rVV10 run on Na2AcYTeS3 [#6] (remark: doubtful: it includes the strain energy of another functional's geometry) finished: ΔE_mix vs. P2/m Na2AcYS4 and P2/m Na2AcYTe4 = 6.843 meV per atom
HSE06 hybrid DFT run on Na2AcYTe3S [#6] (remark: doubtful: it includes the strain energy of another functional's geometry) finished: ΔE_mix vs. P2/m Na2AcYS4 and P2/m Na2AcYTe4 = 32.99 meV per atom